Computed values

With HSE06, we obtain for orthorhombic ordered Cs0.5Rb0.5Au (space group Amm2, #38) a calculated smallest direct gap of 0.33 eV.

Calculations on tetragonal Sr2ZnN2 (space group I4/mmm, #139) with r²SCAN+rVV10 yield a shear modulus G of 39 GPa and a tensile modulus of 99 GPa.

Calculations on orthorhombic NaMgBi (space group Pnma, #62) with PBE yield a ρ_calc of 4.94 g/cm3, an energy relative to competing phases of 13 meV per atom, a cohesive energy of 2.10 eV per atom and a N(EF) of 0.00 per eV per atom.

Calculations on trigonal Th2(CN2)N2 (space group P-3m1, #164) with r2SCAN yield a ρ_calc of 7.70 g/cm3, an energy relative to competing phases of -240 meV per atom and a cohesive energy of 6.98 eV per atom.